β-Si₃N₄ (0001) face with 6.0 F/nm² plus 6.0 NH/nm², one impact of a neutral 25 eV Ar atom, incidence normal to the surface, impact site 0.1 Å from the uppermost Si atom, passing 0.93 Å from F sitting 1.1 Å above the top and 0.10 Å from Si sitting 0.1 Å below the top, target at 0 K, depths relative to the host's topmost atom, positive down | r²SCAN molecular dynamics (remark: one trajectory, not a mean) | kinetic energy of the projectile (at 42.8 fs): 1.52 eV | kinetic energy of the projectile (at 66.8 fs): 1.94 eV | kinetic energy of the projectile (at 84.8 fs): 2.62 eV | kinetic energy of the projectile (at 101.3 fs): 2.83 eV | kinetic energy of the projectile (at 117.8 fs): 2.85 eV | kinetic energy of the projectile (at 134.3 fs): 2.83 eV
low-cristobalite SiO₂(101) carrying 4.9 Si-H per square nanometre, one impact of a neutral 25 eV Ar atom, θ = 0°, impact point 0.1 Å from the uppermost Si atom, impact parameter 0.68 Å to an H at +1.3 Å and 0.10 Å to an Si at 0 Å relative to the top, Ts = 0 K, depth positive below the highest host atom, negative above | r²SCAN molecular dynamics (remark: the total energy wasn't well conserved; one trajectory, not a mean) | kinetic energy of the projectile (at 1.2 fs): 25.00 eV | kinetic energy of the projectile (at 7.1 fs): 24.83 eV | kinetic energy of the projectile (at 13 fs): 23.76 eV | kinetic energy of the projectile (at 19.7 fs): 20.43 eV | kinetic energy of the projectile (at 26.2 fs): 15.27 eV | kinetic energy of the projectile (at 31.6 fs): 4.90 eV
hydroxylated m-HfO₂(1̄11) slab, 2.3 OH nm⁻² terminal and 2.3 OH nm⁻² bridging, after exchanging 3.1 OH per nm² for Cl, one impact of a neutral 50 eV Ar atom, θ = 0°, aim point 0.1 Å from the topmost Hf atom, impact parameters 1.87 Å to O at the top and 0.10 Å to Hf at 1.0 Å below the top, T = 0 K, at peak force on the projectile | r²SCAN molecular dynamics (remark: the pseudopotentials make the closest collision's repulsion too high; the total energy wasn't well conserved; one trajectory, not a mean) | kinetic energy of the projectile: 1.49 eV
bare W(100) surface, one impact of a neutral 25 eV He atom, perpendicular impact on a slab at 0 K, lateral offsets of 1.16 and 1.63 Å from two uppermost W atoms, depth positive below the highest host atom and negative above | r²SCAN molecular dynamics (remark: one trajectory, not a mean) | kinetic energy of the projectile (at 0.4 fs): 24.93 eV | kinetic energy of the projectile (at 2.3 fs): 24.80 eV | kinetic energy of the projectile (at 4.1 fs): 24.47 eV | kinetic energy of the projectile (at 6 fs): 23.47 eV | kinetic energy of the projectile (at 8 fs): 19.08 eV | kinetic energy of the projectile (at 10.3 fs): 15.09 eV
adsorbate-free α-Al₂O₃(0001), one impact of a neutral 50 eV Ar atom, incident along the normal, aimed at a point 0.1 Å from the highest Al atom, on a line that passes 0.10 Å from Al at the top and 1.61 Å from O 0.1 Å below the top, slab at 0 K, depths below the host's highest atom, negative above it | r²SCAN molecular dynamics (remark: one trajectory, not a mean) | kinetic energy of the projectile (at 52.3 fs): 0.97 eV | kinetic energy of the projectile (at 75.3 fs): 2.21 eV | kinetic energy of the projectile (at 94.5 fs): 2.46 eV | kinetic energy of the projectile (at 112.3 fs): 2.51 eV | kinetic energy of the projectile (at 129.6 fs): 2.48 eV